Simulation summary

Formula, Symmetry, System, Method, Remark, Result
rutile titania, P4₂/mnm, "tungsten on the titanium site (WTi), charge +1, spin 1/2, about D2h symmetry, nucleus: O with 2 Ti at 1.96 to 2.00 Å and 1 W at 1.98 Å, 1.98 Å from the atom with the most spin, mean of 4 alike", HSE06 hybrid DFT, -, ¹⁷O hyperfine coupling (Axx + Ayy + Azz)/3 3.21 MHz; ¹⁷O anisotropic HFCC A_aniso (A∥ = A_iso + 2A_aniso) -6.43 MHz; N↑ − N↓ in the atom's Voronoi cell 0.045 electrons; p-orbital spin population in the atom's PAW sphere 0.012 electrons
"methylated a-SiO₂ slab modeling SiOCH, bearing 2.8 Si-CH₃ groups and 1.4 OH groups per nm²", -, "reaction O-H* + BuCN → O-(BuCN·H)* (BuCN = pentanenitrile), cell footprint 1.45 nm², gas pressure set to 10 Pa", transition-state theory on optB88-vdW//r2SCAN+rVV10, "r2SCAN+rVV10 missed its lab check on sticking probabilities; one patch of a glass that a learned potential made; the product can fall back, so it assumes a further step that takes 1 s; the slab may have a lower form", "lg(r_net / s⁻¹) per site, competing pathways excluded, T = 150 °C -12.3; lg(r_net / s⁻¹) per site, competing pathways excluded, T = 250 °C -10.1; lg(r_net / s⁻¹) per site, competing pathways excluded, T = 350 °C -9.3; lg(r_net / s⁻¹) per site, competing pathways excluded, T = 450 °C -10.0"
intermediate of the gas-phase reaction Zr(N(CH3)2)4 + cyclo[OSiH2OSiH2] → Zr(OSiH2OSiH2N(CH3)2)(N(CH3)2)3, -, "singlet, with both the old and the new bonds; second reactant: a molecular model of a siloxane ring of two Si; surface modeled: silica", PW6B95-D3(BJ)//ωB97X-D3(BJ), not checked against measurements, enthalpy change from the free reactants at 298 K -133.8 kJ/mol
Al₃Ti (titanium trialuminide), I4/mmm, "(110) facet, outer planes as cut: AlTi/Al2/AlTi/Al2 at depths of 0.0/1.4/2.7/4.1 Å, axes: 3.8 × 3.8 × 8.6 Å", RPBE//rev-vdW-DF2, not checked against measurements, work function Φ 4.0 eV
a-Al₂O₃ on a-InGaZn₄O₇, -, O atom (bonded to 4 Zn at 1.91 to 2.10 Å; 6.5 Å into the amorphous InGaZn4O7 from the interface) in a stack, HSE06 ΔSCF, atoms' shifts narrowly missed their lab check; one small model of the interface, EB − ⟨EB⟩ for O 1s (average taken inside the amorphous InGaZn₄O₇) 0.13 eV
bare Pt(111) surface, -, "one impact of a neutral 4 eV Xe atom, incident angle 45° (0° = normal), undeflected path 1.40 Å from one Pt and 1.12 Å from a second, both in the top layer, sample at 0 K, depths referenced to the topmost host atom, negative outward", r2SCAN molecular dynamics, "one trajectory, not a mean", "E_kin,slab(t = 466.8 fs) 0.46 eV; E_kin,slab(t = 508.8 fs) 0.48 eV"
hydrogenated amorphous silicon carbonitride (SiCN:H) with 39% H (modelled as Si36N22C28H54), -, "reaction Si-N + CH3OH → Si-OCH3 + H-N of one molecule with one Si-N bond, at one 1.75 Å bond picked for a low transition state, with the attacked Si bonded to 1 H and 3 N, and the leaving N to 3 Si at angles of 113° and 122° to the bond, before the molecule comes", r2SCAN+rVV10, the glass is a bond-switching model, q_Bader(attacked Si) 2.98 e; q_Bader(leaving N) -2.31 e
(110) face of silicon with one hydrogen atom bonded to each outermost atom, -, "recoil ejection of SiH from the surface, kick 25° from the outward normal at a random open azimuth to the group SiH as a whole, which has 3 Si-Si bonds to the surface and whose Si lies 1.22 Å below the highest atom, 1.25 nm² cell at 0 K, one trajectory after a recoil of 11.61 eV", r2SCAN molecular dynamics, -, Δr_max of the slab atoms as the ejected SiH comes clear 1.44 angstrom
gaseous Cu(acac)2, -, name: bis(acetylacetonato)copper, ωB97M-V//ωB97X-D3(BJ), not checked against measurements; a ground state's spin is unsure, adiabatic IE 7.84 eV
reaction Ru(dmbd)(CO)* → Ru(CO)* + dmbd* on Ru/Si-terminated CsCl-type RuSi(110), -, "dmbd: 2,3-dimethylbutadiene", r2SCAN+rVV10//rev-vdW-DF2, the same calculation in rev-vdW-DF2 missed its lab check, activation energy from the adsorbed reactant 2.01 eV
SnCl₂Br + Br⁺ dissociation channel of isolated SnCl₂Br₂⁺, -, -, ωB97M-V//ωB97X-D3(BJ), not checked against measurements, E_diss at 0 K 4.12 eV
bulk InP (F-43m) in which 3.12% of the indium sites are occupied by cadmium (impurity density 6.1×10²⁰ cm⁻³), -, "periodically repeated neutral impurities, r2SCAN+rVV10 lattice of the pure host", r2SCAN meta-GGA, not checked against measurements, average relative change in lattice parameter for an unconstrained cell -0.030 %; lattice strain Δa/a0 normalised by the number of dopant atoms per unit volume -0.49 Å3; computed bandgap shift caused solely by the dopants' lattice strain 0.005 eV